Within B3LYP-D3(BJ), N-(dimethylgermyl)dimethylamine at a process temperature of 100 °C is found to have an oxide-surface transition-state energy of -0.08 eV and a reaction energy on oxide of -0.58 eV.